Cu2AlGaS4 [I-4]; DFT-PBE; mixing energy relative to CuGaS2 and CuAlS2 in the I-42d structure 1.436 meV atom⁻¹